First-principles data

Ni<sub>2</sub>VO<sub>4</sub> [P2/m, No. 10] was studied in r2SCAN+rVV10, where its E<sub>f</sub> equals -1.70 eV atom⁻¹.
calcium peroxide (CaO<sub>2</sub>) [P2<sub>1</sub>2<sub>1</sub>2<sub>1</sub>, No. 19] was studied in DFT (r2SCAN), where its E<sub>f</sub> equals -2.15 eV atom⁻¹. Measurements on CaO2 (I4/mmm) find a formation enthalpy of -654.82 kJ/mol, or -2.2623 eV/atom (298 K).
Within r2SCAN+U+rVV10, Be3Mn2O5 [Cmc21] is found to have an E<sub>f</sub> of -2.54 eV atom⁻¹.
Within DFT (r2SCAN), LaRhAgSn<sub>2</sub> [P4/nmm, No. 129] is found to have an E<sub>f</sub> of -0.68 eV atom⁻¹.
Within DFT (PBE), GaV4S8 [F-43m] is found to have an E<sub>f</sub> of -0.93 eV atom⁻¹.
Within r2SCAN+rVV10, RbCuThTe<sub>3</sub> [Cmcm, No. 63] is found to have an E<sub>f</sub> of -1.16 eV atom⁻¹.
Within DFT (r2SCAN), BiSnSbO<sub>6</sub> [P312, No. 149] is found to have an E<sub>f</sub> of -1.60 eV atom⁻¹.
ThTi<sub>2</sub>N<sub>4</sub> [P2<sub>1</sub>/m, No. 11] was studied in DFT (r2SCAN), where its E<sub>f</sub> equals -1.68 eV atom⁻¹.
LiBeN [P2<sub>1</sub>/c, No. 14] was studied in DFT (r2SCAN), where its E<sub>f</sub> equals -1.00 eV atom⁻¹.
Within DFT (r2SCAN), AcBC2N2 [P-1] is found to have an E<sub>f</sub> of -0.41 eV atom⁻¹.
Within DFT (PBEsol), Co5Ru13H2 [P3m1] is found to have an E<sub>f</sub> of 0.02 eV atom⁻¹.
PtRuTe<sub>4</sub> [Pmn2<sub>1</sub>, No. 31] was studied in DFT (r2SCAN), where its E<sub>f</sub> equals -0.29 eV atom⁻¹.